Computed values

Calculations on TeSe2 in R-3m (+2% biaxial strain in the (0001) plane) with LDA+SOC yield a calculated band-gap energy of 0.00 eV.

With SOGGA11-X, we obtain for CsAsH in P-1 a calculated band-gap energy of 2.72 eV.

Calculations on mercury(II) selenide (HgSe) in R3m (on the lattice of CdSe) with DFT (PBEsol) yield a calculated band-gap energy of 0.00 eV. Experiment gives unstrained HgSe (F-43m) a band gap of 0.0 eV (zero-gap material).

With DFT (LDA), we obtain for VFeRhPt in Pmmm (+1% uniaxial strain along [001]) (remark: doubtful) a calculated band-gap energy of 0.00 eV.

With hybrid DFT (HSE06), we obtain for Ni2PdSe4 in Cmmm a calculated band-gap energy of 0.00 eV.

With r²SCAN+D3(BJ), we obtain for ordered Bi2S0.5Se1.5Te in R3m a calculated band-gap energy of 0.89 eV.

With hybrid DFT (HSE06), we obtain for Cd3In2GaP3Se3 in Cm (+0.8% biaxial strain in the (010) plane) a calculated band-gap energy of 1.32 eV.

Calculations on GaAl5N5Sb in R3 with r²SCANh yield a calculated band-gap energy of 1.90 eV.

Calculations on CsAgC2 in P42/mmc with PBEsol+D3(BJ) (remark: doubtful: it relaxed to a cell whose proportions differ from the given one's by over 8%) yield a calculated band-gap energy of 2.19 eV.

Calculations on La2PtNiZn4 in Amm2 (on the lattice of La2PtAuZn4) with HSE12 yield a calculated band-gap energy of 0.00 eV.

With vdW-DF3-opt1, we obtain for FeGa2Si in P63/mmc a calculated band-gap energy of 0.00 eV.

Calculations on ordered Al0.5Ga0.5VO4 in C2/m with hybrid DFT (HSE06) yield a calculated band-gap energy of 4.74 eV.

Calculations on ordered Hf0.5Ti0.5GeO4 in I-4 with HSE12s yield a calculated band-gap energy of 4.69 eV.

With HSEsol, we obtain for ZrTaAg in P4/nmm a calculated band-gap energy of 0.00 eV.

With TASK, we obtain for ordered In0.4Ga0.4Al0.2P in Imm2 a calculated band-gap energy of 2.18 eV.

Calculations on CuAl2Se4 in P-42m with mBEEF yield a calculated band-gap energy of 0.00 eV.

Calculations on BaGeAs2O8 in C2/m (-1% biaxial strain in the (001) plane) with HSE12s yield a calculated band-gap energy of 5.64 eV.

Calculations on bromellite (beryllium monoxide) with r²SCANh yield a calculated band-gap energy of 9.44 eV. When BeO (P63mc) is measured, the band gap is 10.59 eV (ground-state structure, not zinc-blende).

With DD-RSH-CAM, we obtain for GaB4As5 in Cm a calculated band-gap energy of 1.11 eV.

Calculations on YTiPdCu in F-43m with HISS yield a calculated band-gap energy of 0.00 eV.

Calculations on SrBa2Br5Cl in Cm with B1WC yield a calculated band-gap energy of 5.57 eV.

Calculations on MgAg2GeSSe3 in Cm with DFT (PBEsol) yield a calculated band-gap energy of 0.22 eV.

With hybrid DFT (HSE06), we obtain for MnHfBr6 in R-3 a calculated band-gap energy of 3.79 eV.

With hybrid DFT (HSE06), we obtain for Na2LaScSeS3 in Pm (+1% biaxial strain in the (010) plane) a calculated band-gap energy of 2.87 eV.

Calculations on Ba2TiS2Se2 in I4/mmm with r²SCAN+rVV10 (remark: doubtful: the gap is so narrow that the bands may be crossed or inverted) yield a calculated band-gap energy of 0.09 eV.

Calculations on Ca2MgAu in Cmmm with DFT (LDA) yield a calculated band-gap energy of 0.00 eV.

With DFT (PBEsol), we obtain for TaIrPtZn in I-4m2 a calculated band-gap energy of 0.00 eV.

With MN12-SX, we obtain for monoclinic digallium trisulfide in Cc (at 2 GPa) a calculated band-gap energy of 3.14 eV. Experiment gives Ga2S3 (Cc) at ambient pressure a band gap of 2.8 eV.

Calculations on zinc monosulfide (ZnS) in I4/m with hybrid DFT (HSE06) yield a calculated band-gap energy of 3.36 eV. Experiment gives ZnS (zincblende, F-43m) a band gap of 3.66 eV (300 K).

Calculations on VW2CN2 in C2 (at 5 GPa) with DFT (LDA) yield a calculated band-gap energy of 0.00 eV.

Calculations on CdScSe2 in P4/mmm with HISS yield a calculated band-gap energy of 0.00 eV.

Calculations on V3W in Fm-3m with hybrid DFT (HSE06) yield a calculated band-gap energy of 0.00 eV.